When Mo(111) with adsorbed Mo(CH2CHCH2)(CO)2 is calculated with RPBE//rev-vdW-DF2 (remark: the same calculation in rev-vdW-DF2 missed its lab check), the formation energy (against Mo(s), CH4(g), H2O(g) and H2(g)) is 5.35 eV.
We ran r²SCAN-D4//ωB97X-D3(BJ) on gaseous ZnMe(dmp) (name: (3-dimethylaminopropyl)(methyl)zinc) (remark: not checked against measurements) and found that its vertical ionization energy is 7.81 eV and its adiabatic ionization energy is 6.97 eV.